Simulation summary

r2SCAN molecular dynamics gives the recoil ejection of AlCl2 from the surface of pristine Al(100) after an uptake of 18.9 Cl atoms nm⁻² (E_recoil = 2.353 eV applied to AlCl₂ as a whole along the outward surface normal, 2 Al-Cl surface bonds, Al 1.30 Å below the topmost atom, 1.27 nm² cell, 0 K, single trajectory, desorbing fragment = kicked atoms and any ligands dragged along, minus those lost) (remark: may be off, as the trajectory didn't conserve energy well) a spin moment integrated in the departing fragment's atomic spheres at 845.45 fs of 0.00 Bohr magnetons and a spin moment integrated in the departing fragment's atomic spheres at 977.91 fs of 0.00 Bohr magnetons.